We ran r2SCAN on PtZnIn [P-62m] and found that its nearest neighbours (Pt–Zn) is 2.59 Å and its nearest neighbours (Pt–In) is 2.77 Å. When perovskite CaRhO3 [Pnma] is calculated with r2SCAN, the nearest neighbours (Rh–O) is 1.99 Å and the nearest neighbours (Ca–O) is 2.27 Å. When the holmium rhodium germanide HoRhGe2 [Immm, orthorhombic] is calculated with r2SCAN, the nearest neighbours (Rh–Ge) is 2.43 Å, the nearest neighbours (Ge–Ge) is 2.45 Å, the nearest neighbours (Ho–Ge) is 2.94 Å and the nearest neighbours (Ho–Rh) is 3.15 Å. We ran r2SCAN+rVV10 on AlSnPo [R-3m, rhombohedral] and found that its nearest neighbours (Al–Sn) is 2.64 Å and its nearest neighbours (Al–Po) is 2.82 Å.